Li2MgGeO4 (lithium magnesium germanate) in Pmn2_1, gap: HSE06, wavelength: 589, thickness: 500
functional: r²SCAN with independent particles and HSE06's gap, at long wavelengths
n(0) (IPA): 1.65
long-wavelength birefringence in the independent-particle approximation: 0.006

Y2ON in P4/mmm
functional: DFT (r2SCAN)
total magnetic moment per atom: 0.00 μB/atom

InP, doped with 10^16.5 cm⁻³ Be, grown at 1000 °C with anion share 0.7
functional: r²SCAN
log₁₀ of the free-hole density nh in cm⁻³: 16.49
EA − EV: 0.0331 eV
log10 of the compensating charge density in cm⁻³: 13.67
supersaturation of the dopant: -0.608 eV

ThCdAsN (0001) surface in R-3m
functional: r²SCAN+rVV10
semi-local DFT ionization potential (IP): 3.57 eV
electron affinity (semilocal DFT): 2.78 eV